Relaxed structures from a DFT study of these cases:
- Ir in place of one Mo atom in the top plane of the stepped Mo(321) surface
- Ir in place of one Mo atom 0.7 Å below the stepped Mo(321) surface
- Ir in place of one Mo atom 2.3 Å below the stepped Mo(321) surface
- Ir in place of one Mo atom 4.0 Å below the stepped Mo(321) surface

They can include metastable forms, forms that only their symmetry keeps from distorting, and reference structures, such as a clean host or a free molecule. Many lattices were held, and may come from another functional. Learned potentials proposed many of the starting structures, and made any amorphous part.

A slab (1 Ir and 38 Mo atoms), relaxed in rev-vdW-DF2 with the first 12 atoms held:
39
Lattice="8.1806 0 0 -3.6358 6.802 0 0 0 23.6" pbc="T T F"
Mo 0.909 1.943 5.5
Mo 3.636 1.943 5.5
Mo 6.363 1.943 5.5
Mo 0 4.373 6.341
Mo 2.727 4.373 6.341
Mo 5.454 4.373 6.341
Mo 0 0 7.183
Mo 2.727 0 7.183
Mo 5.454 0 7.183
Mo -0.909 2.429 8.025
Mo 1.818 2.429 8.025
Mo 4.545 2.429 8.025
Mo -1.851 4.844 8.809
Mo 0.876 4.848 8.809
Mo 3.602 4.841 8.807
Mo 0.883 0.465 9.681
Mo 3.607 0.466 9.683
Mo 6.337 0.468 9.68
Mo -0.009 2.909 10.515
Mo 2.706 2.917 10.534
Mo 5.436 2.902 10.512
Mo -0.898 5.337 11.398
Mo 1.824 5.344 11.39
Mo 4.551 5.351 11.372
Mo 1.831 0.97 12.232
Mo 4.551 0.962 12.217
Mo 7.293 0.958 12.235
Mo 6.327 3.389 12.973
Mo 0.889 3.396 13.073
Mo 3.631 3.402 13.059
Mo -2.734 5.785 13.926
Mo 2.706 5.805 13.942
Mo 0.009 5.873 13.959
Mo -0.036 1.382 14.635
Mo 2.669 1.467 14.638
Mo 5.407 1.479 14.606
Ir -0.921 3.819 15.297
Mo 1.807 3.838 15.409
Mo 4.505 3.85 15.403

A slab (1 Ir and 38 Mo atoms), relaxed in rev-vdW-DF2 with the first 12 atoms held:
39
Lattice="8.1806 0 0 -3.6358 6.802 0 0 0 23.6" pbc="T T F"
Mo 0.909 1.943 5.5
Mo 3.636 1.943 5.5
Mo 6.363 1.943 5.5
Mo 0 4.373 6.341
Mo 2.727 4.373 6.341
Mo 5.454 4.373 6.341
Mo 0 0 7.183
Mo 2.727 0 7.183
Mo 5.454 0 7.183
Mo -0.909 2.429 8.025
Mo 1.818 2.429 8.025
Mo 4.545 2.429 8.025
Mo -1.849 4.847 8.807
Mo 0.875 4.845 8.814
Mo 3.603 4.848 8.807
Mo 0.889 0.467 9.672
Mo 3.606 0.472 9.69
Mo 6.335 0.463 9.663
Mo -0.018 2.901 10.525
Mo 2.717 2.912 10.526
Mo 5.441 2.916 10.523
Mo -0.898 5.343 11.397
Mo 1.832 5.348 11.374
Mo 4.569 5.337 11.392
Mo 7.268 0.941 12.151
Mo 1.82 0.973 12.237
Mo 4.558 0.968 12.247
Mo 0.946 3.435 13.041
Mo -1.798 3.368 13.062
Mo 3.653 3.398 13.056
Mo 2.723 5.836 13.92
Mo -2.732 5.793 13.985
Mo -0.038 5.82 13.957
Ir -0.076 1.44 14.527
Mo 2.667 1.417 14.656
Mo 5.366 1.446 14.662
Mo 1.785 3.819 15.349
Mo -0.972 3.832 15.399
Mo 4.522 3.829 15.398

A slab (1 Ir and 38 Mo atoms), relaxed in rev-vdW-DF2 with the first 12 atoms held:
39
Lattice="8.1806 0 0 -3.6358 6.802 0 0 0 23.6" pbc="T T F"
Mo 0.909 1.943 5.5
Mo 3.636 1.943 5.5
Mo 6.363 1.943 5.5
Mo 0 4.373 6.341
Mo 2.727 4.373 6.341
Mo 5.454 4.373 6.341
Mo 0 0 7.183
Mo 2.727 0 7.183
Mo 5.454 0 7.183
Mo -0.909 2.429 8.025
Mo 1.818 2.429 8.025
Mo 4.545 2.429 8.025
Mo -1.845 4.848 8.813
Mo 0.88 4.843 8.806
Mo 3.609 4.846 8.81
Mo 0.884 0.47 9.676
Mo 3.62 0.482 9.666
Mo 6.348 0.458 9.69
Mo -0.024 2.918 10.544
Mo 2.71 2.908 10.522
Mo 5.436 2.91 10.484
Mo 1.836 5.343 11.377
Mo 4.589 5.308 11.399
Mo -0.877 5.374 11.354
Mo 7.3 0.938 12.214
Mo 1.831 0.962 12.215
Mo 4.583 0.998 12.235
Mo 3.634 3.387 13.044
Ir 6.341 3.399 13.015
Mo 0.908 3.41 13.055
Mo -0.051 5.799 13.916
Mo 2.709 5.822 13.926
Mo -2.749 5.863 13.94
Mo 2.652 1.422 14.623
Mo -0.125 1.534 14.601
Mo 5.343 1.394 14.679
Mo 4.6 3.842 15.319
Mo 1.806 3.846 15.361
Mo -0.904 3.881 15.455

A slab (1 Ir and 38 Mo atoms), relaxed in rev-vdW-DF2 with the first 12 atoms held:
39
Lattice="8.1806 0 0 -3.6358 6.802 0 0 0 23.6" pbc="T T F"
Mo 0.909 1.943 5.5
Mo 3.636 1.943 5.5
Mo 6.363 1.943 5.5
Mo 0 4.373 6.341
Mo 2.727 4.373 6.341
Mo 5.454 4.373 6.341
Mo 0 0 7.183
Mo 2.727 0 7.183
Mo 5.454 0 7.183
Mo -0.909 2.429 8.025
Mo 1.818 2.429 8.025
Mo 4.545 2.429 8.025
Mo 0.869 4.84 8.808
Mo 3.588 4.841 8.789
Mo -1.87 4.85 8.831
Mo 6.359 0.438 9.691
Mo 0.893 0.497 9.66
Mo 3.608 0.465 9.673
Mo -0.022 2.907 10.521
Mo 2.723 2.927 10.528
Mo 5.436 2.88 10.499
Mo -0.877 5.339 11.366
Mo 1.814 5.339 11.374
Ir 4.589 5.342 11.4
Mo 1.795 0.928 12.215
Mo 4.54 0.96 12.22
Mo 7.253 0.986 12.231
Mo 0.888 3.392 13.047
Mo 6.32 3.444 13.026
Mo 3.605 3.368 13.059
Mo -0.045 5.821 13.925
Mo 2.693 5.807 13.881
Mo -2.743 5.838 13.976
Mo -0.103 1.438 14.61
Mo 2.619 1.409 14.64
Mo 5.352 1.422 14.618
Mo -1.002 3.841 15.363
Mo 4.476 3.848 15.362
Mo 1.762 3.854 15.353
